S2As2O9 [P21/c], at 0.5 GPa
functional: HSE12
remark: doubtful: the result may have an error that comes from the set-up or the analysis
mean electron effective mass: 1.56 m_e

C2 N2 S2 Se1 [No. 62]
functional: rVV10
mean electron effective mass: 0.75 m_e

La1 O6 Sn2 Ta1 [No. 148]
functional: LAK
mean electron effective mass: 0.51 m_e

Ge2 Lu2 O5 [No. 164], constrained to the Sc<sub>2</sub>Ge<sub>2</sub>O<sub>5</sub> lattice
functional: DFT (LDA)
mean electron effective mass: 0.55 m_e

C<sub>28</sub>H<sub>24</sub>N<sub>2</sub>O<sub>4</sub>S<sub>4</sub> [No. 2], under 2 GPa
functional: r2SCAN+D3(BJ)
mean electron effective mass: 1.67 m_e

Ag1 Ba1 Hf1 K1 S4 [No. 112]
functional: DFT (LDA)
mean electron effective mass: 0.72 m_e

Cd1 Pb1 Se2 [No. 156]
functional: DFT (r2SCAN)
mean electron effective mass: 0.25 m_e

scandium orthoaluminate [No. 148]
functional: SCAN
mean electron effective mass: 3.92 m_e

lithium hexafluorostannate [No. 146], constrained to the Li<sub>2</sub>PbF<sub>6</sub> lattice
functional: hybrid DFT (HSE06)
mean electron effective mass: 0.81 m_e

GaO [Imm2]
functional: r2SCAN-L
mean electron effective mass: 0.25 m_e

Ba1 Cu2 O2 [No. 141], constrained to the SrCu<sub>2</sub>O<sub>2</sub> lattice
functional: DFT (r2SCAN)
remark: doubtful
mean electron effective mass: 0.34 m_e

zinc telluride [No. 181], under biaxial strain of -1.2% in the (11-20) plane
functional: hybrid DFT (HSE06)
mean electron effective mass: 0.09 m_e
experiment: unstrained ZnTe (phase not stated): electron mass 0.122 m_e (3.5 K, cyclotron resonance)